Simulation summary

DFT (PBEsol) predicts that the band of the bend of CH bonded to two O (mixed with the O-C stretch of CH bonded to two O; the higher in wavenumber of 2 such; one mode per cell) at the reacting site after the step O-HfCl3* + HCOOH → O-HfCl2(O2CH)* + HCl (earlier: HfCl4 binds at O-H and loses Cl as HCl) on (101) surface of α-cristobalite SiO$_{2}$ with 4.9 Q³ silanols/nm² (1.6 nm² surface cell) (remark: such values missed their lab check in r2SCAN+rVV10; another conformer than in r2SCAN+rVV10; the product may have lower forms) has a harmonic normal-mode frequency of 1263 cm^-1.